First-principles data

## Tl2CdGeSe4 (I-42m)
r2SCAN results
density ρ: 6.77 g/cm^3
formation energy with respect to competing phases: -7 meV atom⁻¹
atomisation energy per atom: 2.94 eV per atom
expt.: density 6.995 g/cm³ (tetragonal, calculated from X-ray cell)

## Al(OH)3 (C2/m), no spin
r²SCAN+U+rVV10 results
density ρ: 2.56 g/cm^3
expt.: Al(OH)3 (gibbsite, P21/c): density 2.4 g/cm³ (average for mineral)